First-principles data

With r²SCAN+rVV10, we obtain for a surface O atom (bonded to 2 Si, and to Al of the adsorbate; 0.6 Å below the adsorbate-free surface's top heavy atom) beside intact adsorbed AlCl3 on amorphous SiO2 with 4.1 F per nm² (coverage 0.69 per nm²) (remark: one small patch, and a learned potential made the glass; the surface is metastable, as it has a lower form) a minimum bond distance r_min(O–Si) of 1.68 Å, a maximum O–Si bond length of 1.70 Å and a length of the O-Al bond to the adsorbed species of 1.97 Å.